DFT results

formula; symmetry; functional; E_compound − E_competing phases [meV/atom]; cohesive energy of the solid [eV/atom]; electronic DOS g(EF) [per eV per atom]
PtGaSi2; #12; r2SCAN meta-GGA; 91; 4.80; 0.24